First-principles data

Crystal; Symmetry; Case; Functional; Remark; Result
diamond-cubic Ge; Fd-3m; Al on Ge's site next to Sb on Ge's site, at the measured lattice, charge 0; DFT-r2SCAN; "such values missed their lab check; one k-point can split like atoms by about 0.3 eV"; "initial-state Ge 2p binding-energy shift from the perfect crystal (mean over 3 atoms 3.1 Å from the defect's centre) -0.48 eV; initial-state Ge 2p binding-energy shift from the perfect crystal (mean over 3 atoms 3.3 Å from the defect's centre) 0.20 eV; initial-state Ge 2p binding-energy shift from the perfect crystal (mean over 5 atoms 4.2 Å from the defect's centre) -0.04 eV; initial-state Ge 2p binding-energy shift from the perfect crystal (mean over 3 atoms 5.0 Å from the defect's centre) -0.08 eV"
α-quartz GeO2; P3121; F on O's site next to F on O's site, charge 0; DFT-r2SCAN; such values missed their lab check; "initial-state Ge 2p binding-energy shift from the perfect crystal (one atom 0.4 Å from the defect's centre) 0.25 eV; initial-state O 1s binding-energy shift from the perfect crystal (one atom 1.9 Å from the defect's centre) -0.10 eV; initial-state O 1s binding-energy shift from the perfect crystal (one atom 2.1 Å from the defect's centre) 0.01 eV; initial-state Ge 2p binding-energy shift from the perfect crystal (one atom 2.1 Å from the defect's centre) 0.13 eV; initial-state O 1s binding-energy shift from the perfect crystal (one atom 3.3 Å from the defect's centre) -0.05 eV; initial-state O 1s binding-energy shift from the perfect crystal (one atom 3.4 Å from the defect's centre) 0.00 eV"